Computed values

r2SCANh predicts that PbGeF8 [#12] has a net magnetic moment μ of 0.0 μB per atom.
r2SCAN predicts that ordered K0.4Na1.6O [#87] has a net magnetic moment μ of 0.0 μB per atom.
r2SCAN+rVV10 gives NpAs [Fm-3m] a net magnetic moment μ of 2.0 μB per atom.
HSE06 predicts that BaAg2O2 [#141] has a net magnetic moment μ of 0.0 μB per atom.
PBE gives BaAl2O4 [#182] a net magnetic moment μ of 0.0 μB per atom.
r2SCAN+U predicts that LiCoAlF6 [#102] (remark: the magnetic order is undecided) has a net magnetic moment μ of 0.3 μB per atom.
r2SCAN+rVV10 gives CaMnNi4As4 [#119] a net magnetic moment μ of 0.0 μB per atom.
r2SCAN+U predicts that FeHAs2O7 [#1] has a net magnetic moment μ of 0.0 μB per atom.
r2SCAN predicts that Li8SiO6 [P63cm] has a net magnetic moment μ of 0.0 μB per atom.
r2SCAN predicts that Cs3LuSb2 [#72] has a net magnetic moment μ of 0.0 μB per atom.
r2SCAN predicts that RuSiS [#14] has a net magnetic moment μ of 0.0 μB per atom.
PBE predicts that UMo8 [R-3] has a net magnetic moment μ of 0.0 μB per atom.
PBE gives Ba2GdBiO6 [#12] a net magnetic moment μ of 0.0 μB per atom.
r2SCAN predicts that MnFeSb2 [#164] (remark: the magnetic order is undecided) has a net magnetic moment μ of 1.6 μB per atom.
r2SCAN gives In(OH)3 [R3c] a net magnetic moment μ of 0.0 μB per atom.
r2SCAN predicts that SrSi(PO4)2 [#12] has a net magnetic moment μ of 0.0 μB per atom.
r2SCAN predicts that A15 Nb3Pt [Pm-3n] has a net magnetic moment μ of 0.0 μB per atom.
r2SCAN+rVV10 predicts that Sr3Fe2O5Cl2 [#139] has a net magnetic moment μ of 0.0 μB per atom.
r2SCAN+U predicts that MnOF [#14] has a net magnetic moment μ of 0.0 μB per atom.
r2SCAN predicts that AgInTe2 [#123] has a net magnetic moment μ of 0.0 μB per atom.
r2SCAN+U gives K2Fe(CO3)2 [C2/m] a net magnetic moment μ of 0.0 μB per atom.
r2SCAN+rVV10 predicts that LiAlSi2O6 [C222] has a net magnetic moment μ of 0.0 μB per atom.
r2SCAN predicts that Cu4SnP10 [#160] has a net magnetic moment μ of 0.0 μB per atom.
r2SCAN gives Ca3Mn2FeGe3 [Cmme] a net magnetic moment μ of 0.0 μB per atom.